Ti$_{3}$Co$_{2}$Si$_{3}$ (space group Cmcm, orthorhombic) / DFT-r2SCAN (remark: metallic, and in good metals electrons carry most of the heat) / B/G 1.70 / v$_{l}$ 7.58 km/s / speed of sound (transverse waves) 4.35 km/s / average speed of sound 4.83 km/s / θ$_{Debye}$ 605 K / minimum lattice thermal conductivity κ$_{min}$ 1.6 W/m-K